First-principles data

Compound; Symmetry; System; Functional; Remark; Highest zone-center phonon [cm⁻¹]
trigonal Al2InN3; P3m1; +3% strain along [11-20], no Poisson relaxation; PET-OMat-S (machine-learned potential); without LO-TO splitting; 746
monoclinic indium monotelluride (InTe); C2/m; (001) plane strained biaxially by -4.5%, remaining dimensions unchanged; PBE+D3(BJ); without LO-TO splitting; 208
rhombohedral BiPbAg2Ca4; R-3m; -; PET-OMAD-S (machine-learned potential); without LO-TO splitting; 176
trigonal ordered MgS0.5Se0.5; P3m1; -; DFT (PBEsol); without LO-TO splitting; 330
tetragonal ordered Ge0.5Si2.5N4; I-4; -; DFT (PBEsol); without LO-TO splitting; 936
orthorhombic Al5Ta3; Pmmm; -; PET-OMAD-S (machine-learned potential); without LO-TO splitting; 357
SrNb2O6; P4/mmm; +0.75% biaxial strain in the (001) plane; DFT (PBEsol); without LO-TO splitting; 859
Cu3PO4F3; R3; -; MACE-MPA-0 (machine-learned potential); without LO-TO splitting; 925